First-principles data

1. C<sub>27</sub>H<sub>22</sub>N<sub>2</sub>O (#2), under 2 GPa pressure: HSE06+D3(BJ) effective mass of electrons 1.87 m_0
2. sodium aluminum dioxide (NaAlO<sub>2</sub>) (#194), lattice fixed to that of AgAlO<sub>2</sub>: MS2 effective mass of electrons 0.37 m_0
3. CH<sub>7</sub>P<sub>7</sub>O<sub>4</sub> (#7), +2% (100) biaxial strain: HSE06+D3 effective mass of electrons 2.43 m_0
4. CH<sub>4</sub>N<sub>2</sub>Te (#18), under 0.5 GPa pressure: M06-SX effective mass of electrons 1.04 m_0
5. RuO4 (C2/c), -1% biaxial strain in the (100) plane: rev-vdW-DF2 effective mass of electrons 2.42 m_0
6. Ga2S3 (Cm), +1.6% uniaxial strain along [001], other dimensions held: PBEsol effective mass of electrons 0.30 m_0
7. C<sub>3</sub>H<sub>5</sub>NTe<sub>2</sub> (#2), under 1 GPa pressure: rVV10 effective mass of electrons 1.00 m_0
8. KNaBeGeCl6 (R3), +1% biaxial strain in the (0001) plane: r²SCAN effective mass of electrons 1.53 m_0
9. Xe (P63/mmc), at 1.5 GPa: HSEsol effective mass of electrons 0.34 m_0
10. Pb2Y2ZnW2O12 (R-3), -0.5% biaxial strain in the (0001) plane: r²SCAN effective mass of electrons 1.88 m_0
11. Pb<sub>2</sub>TlKBr<sub>6</sub> (#146): LDA effective mass of electrons 0.59 m_0
12. WK<sub>4</sub>O<sub>5</sub> (#79), -1% (110) biaxial strain: PBEsol effective mass of electrons 0.74 m_0
13. C<sub>4</sub>H<sub>5</sub>N<sub>3</sub>O<sub>2</sub> (#1), under 2 GPa pressure: HSE06+D3 (remark: doubtful) effective mass of electrons 2.85 m_0
14. KCdCO<sub>3</sub>H (#187): r²SCAN effective mass of electrons 0.37 m_0
15. ordered Mg<sub>0.5</sub>Cd<sub>0.5</sub>Cl (#194): TASK effective mass of electrons 0.16 m_0
16. ordered Al<sub>0.25</sub>In<sub>0.75</sub>N (#38): LDA effective mass of electrons 0.09 m_0